- intermediate in the aqueous cleavage of the B-O bond of B(OH)F-OSi(OH)3 (a cluster model of borosilicate glass) by H2PO4⁻, 3 further explicit waters, etchant at 1 mol/L, associative path; at this point: adduct: B3LYP-D4/C-PCM interatomic distance r(B-O) for the bond to the departing group 1.442 Å
- the gas-phase protolysis BCl2OCH3 + CH3OH → BCl(OCH3)2 + HCl: ωB97X-D3(BJ) new B–O bond length in the first product 1.35 Å, B–O Mayer bond order in the first product (new bond) 1.40, charge on B in the first product from Hirshfeld population analysis 0.26 e, d(H–Cl) of the new bond in the second product 1.28 Å, Mayer's bond order for the new hydrogen-chlorine bond in the second-listed product 0.99